Computed values

Crystal, Space group, Method, "Near-Fermi-level density of states (DOS, window half-width ≈ 0.2 eV) [states/eV per atom]"
WTi5C3, Cm, PW91, 0.622